{"compound": "monoclinic HfO₂", "space_group": "P2₁/c", "system": "Sr_{Hf}-V_{O}, O site, CN = 3 (Hf), d_avg = 2.08 Å, M = 0 μB (q = 0), 1 μB (q = -1)", "method": "HSE", "remark": "the host also self-traps holes; such energies were too low in their lab check", "vertical PL energy, valence band hole captured by the defect at q = -1 [eV]": 3.05, "vertical hole photoionization energy of the defect in charge state 0 [eV]": 5.72}